Calculated properties

RPBE//rev-vdW-DF2 run on Mo(PF₂)₂(PF₃)₃ on Mo(110) (remark: the same calculation in rev-vdW-DF2 missed its lab check; a bond is so stretched that an adsorbate may be little more than its pieces; some starts fell apart, so it may be short-lived) finished: formation energy ΔE_f with respect to solid molybdenum and gaseous HF, PH₃ and H₂ = -7.38 eV
optB88-vdW//rev-vdW-DF2 run on CH3NC(CH)O adsorbed on Ru(10-11) (remark: the same calculation in rev-vdW-DF2 missed its lab check) finished: formation energy referenced to gas-phase CH₄, H₂O, NH₃ and H₂ = 2.31 eV